compound; space group; method; remark; formation energy [eV/atom]
Zr₂Co₃Ni; R3̄m; BEEF-vdW; -; -0.3
TiCrP₈; C2; HSE06 hybrid DFT; doubtful: it includes the strain energy of another functional's geometry; -0.4
Ge₃Si₂C₃; Fmm2; DFT-LDA; doubtful: it includes the strain energy of another functional's geometry; 0.3
NaLiAuF₆; P3̄1c; r2SCAN meta-GGA; -; -2.0
InBi₂Se₄; Pbam; HSE06 hybrid DFT; doubtful: it includes the strain energy of another functional's geometry; -0.3
MgCdCu₂O₄; Cmmm; RPA@r²SCAN; -; -1.3
Mg₃CuZn₂CdSi₂; Amm2; PET-MAD-S 1.6 (machine-learned potential); -; -0.1
La8P2Te4SeS; C2/m; GGA-PBEsol; -; -1.8
TiVO₄; I4̄m2; MS0; -; -2.9
Ni₈FeCo; Cmmm; MACE-MPA-0 (machine-learned potential); -; 0.0
Hf₂VIn; P4/mmm; GGA-PBEsol; -; -0.1
ordered LaAs₀.₈Sb₀.₂; I4/mmm; PET-OMat-S (machine-learned potential); -; -1.5